Calculated properties

Calculations on Hf2CSe in P63/mmc with HSEsol yield an electronic density of states near the Fermi level (within about 0.4 eV) of 0.176 states/eV per atom.
Calculations on scandium-site tungsten in ScAg3Zn2 in P6_3/mmc (1 out of 6) with r2SCAN+SOC yield an electronic density of states near the Fermi level (within about 0.4 eV) of 0.472 states/eV per atom.
Calculations on CuSn3O4 in I4mm with r2SCAN+D3(BJ) yield an electronic density of states near the Fermi level (within about 0.4 eV) of 0.213 states/eV per atom, a spin polarization near the Fermi level of -17.15 % and a largest on-site spin moment of 0.595 μ_B.
With HSE, we obtain for Pd6AuCu2Sn3 in Pmmm an electronic density of states near the Fermi level (within about 0.4 eV) of 0.353 states/eV per atom.
Calculations on MgNi2Cu3 in R-3m with r²SCAN yield an electronic density of states near the Fermi level (within about 0.4 eV) of 0.618 states/eV per atom.
Calculations on a neutral vacancy on the thulium sublattice in C15 TmIr2 (24 atoms per supercell) with r²SCAN (remark: doubtful: the cells may be in different spin or electronic states, so their differences needn't come from the stated change) yield an electronic density of states near the Fermi level (within about 0.4 eV) of 1.333 states/eV per atom, a spin polarization near the Fermi level of -48.44 %, a net spin magnetization integrated over the cell of 14.01 μ_B and a largest on-site spin moment of 1.695 μ_B.
With HLE17, we obtain for a neutral phosphorus-on-tellurium antisite defect (site 2 of 2) in Y4SnPTe2 in P2/m (32 atoms per supercell) an electronic density of states near the Fermi level (within about 0.4 eV) of 0.302 states/eV per atom.
With GAM, we obtain for ScZr5Zn4 in P4/mmm an electronic density of states near the Fermi level (within about 0.4 eV) of 0.797 states/eV per atom.
With BEEF-vdW, we obtain for BaPdAg in P-6m2 an electronic density of states near the Fermi level (within about 0.4 eV) of 0.372 states/eV per atom.
Calculations on gold-site silver in Hf2AuN in P6_3/mmc (1 out of 8) with r²SCAN yield an electronic density of states near the Fermi level (within about 0.4 eV) of 0.424 states/eV per atom.
With r2SCAN+rVV10, we obtain for copper-site cadmium in Hf6PdCu in C2/m (1 out of 4) an electronic density of states near the Fermi level (within about 0.4 eV) of 0.829 states/eV per atom.
Calculations on Ba2HfNbO6 in I4/mmm with HSE yield an electronic density of states near the Fermi level (within about 0.4 eV) of 0.210 states/eV per atom.
Calculations on nitrogen-site oxygen (site 2 of 3) in Nb4VN5 in P-6m2 (1 out of 20) with HSE03 yield an electronic density of states near the Fermi level (within about 0.4 eV) of 0.076 states/eV per atom.
With vdW-DF2, we obtain for sulfur-site arsenic (site 6 of 7) in TiMo3S7Se in Pm (1 out of 28) an electronic density of states near the Fermi level (within about 0.4 eV) of 0.334 states/eV per atom.
With r2SCAN+D3(BJ), we obtain for TiCuAl in Imma an electronic density of states near the Fermi level (within about 0.4 eV) of 0.510 states/eV per atom, a spin polarization near the Fermi level of 0.02 % and a largest on-site spin moment of 1.071 μ_B.
Calculations on LiLaRhSi2 in F222 with r2SCAN+SOC yield an electronic density of states near the Fermi level (within about 0.4 eV) of 0.549 states/eV per atom.
Calculations on a neutral zinc-on-calcium antisite defect (12-fold site) in Ca2Ag5Zn2 in P4/mmm (36 atoms per supercell) with WC yield an electronic density of states near the Fermi level (within about 0.4 eV) of 0.370 states/eV per atom.
Calculations on Fe substituting for Ti in D022 TiAl3 in I4/mmm (1 in 9) with HSE yield an electronic density of states near the Fermi level (within about 0.4 eV) of 0.310 states/eV per atom, a spin polarization near the Fermi level of -4.00 %, a net spin magnetization integrated over the cell of 3.616 μ_B and a largest on-site spin moment of 2.988 μ_B.
With HSE, we obtain for a neutral copper-on-aluminum antisite defect in PtCu2Al in C2/m (36 atoms per supercell) an electronic density of states near the Fermi level (within about 0.4 eV) of 0.236 states/eV per atom.
Calculations on antimony-site arsenic in Cu3SbSe4 in I-42m (1 out of 4) with GGA-PBEsol yield an electronic density of states near the Fermi level (within about 0.4 eV) of 0.392 states/eV per atom.
Calculations on a neutral vacancy on the scandium sublattice in La2YSc in Cm (36 atoms per supercell) with LDA yield an electronic density of states near the Fermi level (within about 0.4 eV) of 1.420 states/eV per atom.
Calculations on a neutral Ti-on-Ta antisite in Ti2TaNbC4 in R-3m (32-atom cell) with BEEF-vdW yield an electronic density of states near the Fermi level (within about 0.4 eV) of 0.304 states/eV per atom.
With r²SCAN, we obtain for a neutral vacancy on the silver sublattice (site 2 of 3) in Ag5Al in P4/mmm (24 atoms per supercell) an electronic density of states near the Fermi level (within about 0.4 eV) of 0.290 states/eV per atom.
With r2SCAN+SOC, we obtain for ordered WGe0.25Si1.75 in P4mm an electronic density of states near the Fermi level (within about 0.4 eV) of 0.116 states/eV per atom.
With GGA-PBEsol, we obtain for MnFePd4Al8 in P2/m an electronic density of states near the Fermi level (within about 0.4 eV) of 0.482 states/eV per atom, a spin polarization near the Fermi level of -37.17 %, a largest on-site spin moment of 2.031 μ_B and a mixing energy relative to MnPd2Al4 and FePd2Al4 in the R-3m structure of 1.999 meV atom⁻¹.
With GGA-PBEsol, we obtain for tin-site bismuth in Zr5BSn3 in P6_3/mcm (1 out of 12) an electronic density of states near the Fermi level (within about 0.4 eV) of 0.597 states/eV per atom.
With r²SCAN, we obtain for Pt3Ni4Ge4 in P3m1 an electronic density of states near the Fermi level (within about 0.4 eV) of 0.440 states/eV per atom.
With MS-B86bl, we obtain for nitrogen-site oxygen (5-fold site) in Nb4N5 in I4/m (1 out of 20) an electronic density of states near the Fermi level (within about 0.4 eV) of 0.246 states/eV per atom.
With HSE, we obtain for silicon-site germanium in TaNiSi in R-3m (1 out of 8) an electronic density of states near the Fermi level (within about 0.4 eV) of 0.378 states/eV per atom.
Calculations on silicon-site platinum in hexagonal yttrium disilicide (1 out of 16) with r²SCAN yield an electronic density of states near the Fermi level (within about 0.4 eV) of 0.407 states/eV per atom.
Calculations on copper-site gold in CaNi3CuB in P6/mmm (1 out of 6) with HISS yield an electronic density of states near the Fermi level (within about 0.4 eV) of 0.221 states/eV per atom.
Calculations on ordered Co2Si0.5Ge0.5 in Pmn2_1 with HSE (remark: doubtful: the cells may be in different spin or electronic states, so their differences needn't come from the stated change) yield an electronic density of states near the Fermi level (within about 0.4 eV) of 0.317 states/eV per atom, a spin polarization near the Fermi level of -22.39 % and a largest on-site spin moment of 1.520 μ_B.